{"formula": "Ca2RuH6", "sg": "Fm-3m", "xc": "r2SCAN meta-GGA", "energy to give off H2 [eV per molecule]": 2.14, "mass that the first step gives off as H2 [%]": 3.23}
{"formula": "CaTiVCoCu", "sg": "Imma", "xc": "r2SCAN meta-GGA", "energy of formation [eV per atom]": -0.2}
{"formula": "CaLa₃NiPd₁₁", "sg": "Fmm2", "case": "(102) surface, ISPIN = 1", "xc": "r2SCAN meta-GGA", "surface energy [J/m²]": 1.2}
{"formula": "Hf₄Zr₃N", "sg": "C2", "xc": "r2SCAN meta-GGA", "net moment [μB per atom]": 0.0}